DFT results

Zr4TlC3 in P63/mmc was studied in DFT (r2SCAN), where its modulus of elasticity in shear equals 110 GPa and its Young modulus equals 267 GPa.

rocksalt lead polonide was studied in r2SCAN+rVV10, where its modulus of elasticity in shear equals 25 GPa and its Young modulus equals 63 GPa.

orthorhombic Ba2Zn5Ge3 in Ibam was studied in DFT (r2SCAN), where its modulus of elasticity in shear equals 36 GPa and its Young modulus equals 90 GPa.

monoclinic Cu2ZrTe3 in C2/m was studied in DFT (r2SCAN), where its modulus of elasticity in shear equals 24 GPa and its Young modulus equals 61 GPa.

Within r2SCAN+rVV10, Cu2MgSiS4 in Pmn21 is found to have a modulus of elasticity in shear of 31 GPa and a Young modulus of 82 GPa.

tetragonal CaZnAl3 in I4mm was studied in DFT (r2SCAN), where its modulus of elasticity in shear equals 53 GPa and its Young modulus equals 125 GPa.

tetragonal Na5Nd4Ge4O16F in I-4 was studied in r2SCAN+rVV10, where its modulus of elasticity in shear equals 40 GPa and its Young modulus equals 106 GPa.

BeGeP2 in I-42d was studied in r2SCAN+rVV10, where its modulus of elasticity in shear equals 71 GPa and its Young modulus equals 170 GPa.

Within r2SCAN+rVV10, orthorhombic CuSnIrS4 in Imma is found to have a modulus of elasticity in shear of 51 GPa and a Young modulus of 130 GPa.

orthorhombic HoFeCo in Imma was studied in DFT (r2SCAN), where its modulus of elasticity in shear equals 50 GPa and its Young modulus equals 129 GPa.

Within DFT (r2SCAN), FeCo2B in Pnma is found to have a modulus of elasticity in shear of 112 GPa and a Young modulus of 290 GPa.

trigonal PbSi3O8 in P3_221 was studied in DFT (r2SCAN), where its modulus of elasticity in shear equals 19 GPa and its Young modulus equals 47 GPa.

Within DFT (r2SCAN), tetragonal Fe5SiB2 in I4/mcm is found to have a modulus of elasticity in shear of 126 GPa and a Young modulus of 314 GPa.

Within r2SCAN+D4, rhombohedral Ge3Te4 in R-3m is found to have a modulus of elasticity in shear of 8 GPa and a Young modulus of 22 GPa.

Within DFT (r2SCAN), orthorhombic Ti6Ge3As2 in Ibam is found to have a modulus of elasticity in shear of 88 GPa and a Young modulus of 219 GPa.

orthorhombic TaW5 in Cmmm was studied in DFT (r2SCAN), where its modulus of elasticity in shear equals 142 GPa and its Young modulus equals 367 GPa.